First-principles data

the transition state of the gas-phase protolysis Ti(CH3)Cl3 + HN(CH3)2 → Ti(N(CH3)2)Cl3 + CH4 (singlet path) was studied in ωB97X-D3(BJ), where its d(H–C) of the forming bond equals 1.41 angstrom and its Mayer bond index for the forming H-C bond equals 0.46.
the transition state of the gas-phase protolysis Rh(C2H4)2Cp + CH3C(O)OH → Rh(CH3C(O)O)(C2H4)2 + CpH (on the singlet potential energy surface) was studied in ωB97X-D3(BJ), where its d(H–C) of the forming bond equals 1.40 angstrom and its Mayer bond index for the forming H-C bond equals 0.48.
Within ωB97X-D3(BJ), the product complex of the gas-phase protolysis Ru(C2H5)Cp(CO)2 + PH3 → Ru(C2H5)(PH2)(CO)2 + CpH (in the singlet electronic state) is found to have a separation of the hydrogen and carbon atoms between which the reaction forms a bond of 1.10 angstrom and a Mayer bond order of the H–C bond formed in the reaction of 0.92.
the In(CH3)3···HN(CH3)2 reactant complex on the gas-phase protonolysis pathway to In(N(CH3)2)(CH3)2 + CH4 (in the singlet electronic state) was studied in ωB97X-D3(BJ), where its separation of the hydrogen and carbon atoms between which the reaction forms a bond equals 3.36 angstrom and its Mayer bond order of the H–C bond formed in the reaction equals 0.00.
Within ωB97X-D3(BJ), the entrance-channel complex of the gas-phase In(CH3O)(CH3)2 + CH3OH → In(CH3O)2(CH3) + CH4 protolysis (in the singlet electronic state) is found to have a separation of the hydrogen and carbon atoms between which the reaction forms a bond of 3.63 angstrom and a Mayer bond order of the H–C bond formed in the reaction of 0.00.
Within ωB97X-D3(BJ), the reactant complex of the gas-phase protolysis Al(C2H5)2F + HF → Al(C2H5)F2 + C2H6 (singlet) is found to have a separation of the hydrogen and carbon atoms between which the reaction forms a bond of 3.42 angstrom and a Mayer bond order of the H–C bond formed in the reaction of 0.00.
the reactant complex of the gas-phase reaction Hf(MeCp)2(CH3)2 + Si(OH)(CH3)(OSiH3)2 → Hf(OSi(CH3)(OSiH3)2)(MeCp)2(CH3) + CH4 (singlet; second reactant: a molecular model of a silanol beside a methyl; surface modeled: a low-k organosilicate) was studied in ωB97X-D3(BJ), where its separation of the hydrogen and carbon atoms between which the reaction forms a bond equals 2.12 angstrom and its Mayer bond order of the H–C bond formed in the reaction equals 0.12.
Within ωB97X-D3(BJ), the transition state of the gas-phase protolysis Co(EtCp)2 + N2H4 → Co(NH2NH)(EtCp) + EtCpH (doublet path; EtCpH: 1-ethylcyclopentadiene) is found to have a d(H–C) of the forming bond of 1.21 angstrom and a Mayer bond index for the forming H-C bond of 0.67.
the transition state of the gas-phase protolysis Cu(P(CH3)3)Cp + HCl → Cu(P(CH3)3)Cl + CpH (singlet path) was studied in ωB97X-D3(BJ), where its d(H–C) of the forming bond equals 1.75 angstrom and its Mayer bond index for the forming H-C bond equals 0.18.
the Sn(CH3)4 + HI → Sn(CH3)3I + CH4 TS (protolysis, gas phase) (on the singlet potential energy surface) was studied in ωB97X-D3(BJ), where its d(H–C) of the forming bond equals 1.43 angstrom and its Mayer bond index for the forming H-C bond equals 0.34.
the Al(CH3)2Cl + HBr → Al(CH3)BrCl + CH4 TS (protolysis, gas phase) (on the singlet potential energy surface) was studied in ωB97X-D3(BJ), where its d(H–C) of the forming bond equals 1.68 angstrom and its Mayer bond index for the forming H-C bond equals 0.19.